When a C atom (bonded to 3 H and C; one of 3 alike) of intact adsorbed dicobalt hexacarbonyl tert-butylacetylene on hydroxylated m-ZrO2(-111) at a bridging OH coverage of 4.5 nm⁻² (adsorbate coverage of 0.75 per nm²) is calculated with r2SCAN ΔSCF on r2SCAN+rVV10 geometries (remark: its lab check passed, but had no case like this; at best metastable, as a reacted form is lower; less sure, as electrons probably drifted into a level that the hole pulls down), the C 1s binding energy (referenced to the vacuum level of the adsorbate-free surface, calibrated to one measured line) is 289.70 eV.

When near-interface V_O, amorphous Al2O3 on 1L MoS2 (z = 4.4 Å into a-Al2O3 (z = 0 at interface 1), bonding neighbors: 3 Al) is calculated with HSE06+D3(BJ) (remark: one site in one model), the integrated spin density in charge state +2 is 0.00 μ_B and the shortest distance between Al atoms on opposite sides of the vacancy, charge state +2 is 3.97 Å.

We ran harmonic transition-state theory on rev-vdW-DF2 on the reaction SiH3Br* → SiH2Br* + H* on Sc/Si-terminated ScSi(010) (axes c < a < b) (remark: this method missed its lab check on barriers; a bond is so stretched that an adsorbate may be little more than its pieces; it probably has a faster way to split; no saddle was found on the path) and found that its log10 of the site-normalized backward rate constant in s⁻¹ at unit coverages, 300 °C is 6.9.

When gaseous BH2(OMe) (name: methoxyborane) is calculated with G0W0@ωB97X-D3(BJ)//ωB97X-D3(BJ), the ionization energy of occupied level 1, counted from the highest, degenerate levels grouped is 11.7 eV, the ionization energy of occupied level 2, counted from the highest, degenerate levels grouped is 12.3 eV, the ionization energy of occupied level 3, counted from the highest, degenerate levels grouped is 13.3 eV, the ionization energy of occupied level 4, counted from the highest, degenerate levels grouped is 15.3 eV, the ionization energy of occupied level 5, counted from the highest, degenerate levels grouped is 16.3 eV and the ionization energy of occupied level 6, counted from the highest, degenerate levels grouped is 16.5 eV.

We ran rev-vdW-DF2 on a 1,5-cyclooctadiene (cod) adlayer on Rh(100) (1.82 nm² cell, cod: 1,5-cyclooctadiene) and found that its electron work function at a surface coverage of 2.2 nm⁻² is 3.57 eV, its layer-averaged Bader charge of the adsorbates at a surface density of 2.2 nm⁻² is -0.32 e, its electron work function at a surface coverage of 2.8 nm⁻² is 4.07 eV, its layer-averaged Bader charge of the adsorbates at a surface density of 2.8 nm⁻² is -0.21 e, its electron work function at a surface coverage of 3.9 nm⁻² is 4.02 eV and its layer-averaged Bader charge of the adsorbates at a surface density of 3.9 nm⁻² is -0.18 e.

When vacancy-mediated migration of Ga in IrSi (iridium monosilicide) (Pnma) (substitutional on the Si site, paired with a Si vacancy, b < a < c setting) is calculated with DFT-r2SCAN, the Bader charge on Ga in the most stable configuration is 0.70 e, the μ(Ga) in the lowest-energy state is 0 μ_B, the relaxation volume Ω_rel of the lowest-energy state is -1.9 Å3, the shortest Ga-Ir distance in the lowest-energy state is 2.52 Å and the shortest Ga-Si distance in the lowest-energy state is 2.66 Å.

When antipolar o-Hf0.5Zr0.5O2 (Pbca) with uncompensated V_O on 1.56% of O sites (in-plane cell vectors of the polar phase's (111) plane scaled by 0% biaxial strain, own orientation of lowest energy, one special quasi-random Hf16Zr16O63 cell) is calculated with DFT-PBEsol (remark: not checked against measurements), the energy relative to the polar orthorhombic Pca2_1 film is -15.1 meV per formula unit.

We ran DFT-r2SCAN on a defect pair of a Li interstitial defect and O-site C in monoclinic gallia (q = +1, 3-fold coordinated O site, host O–Ga bond lengths 1.84–1.94 Å) and found that its atoms-in-molecules (AIM) charge of one oxygen atom 4.5 Å from the defect's center is -1.30 e.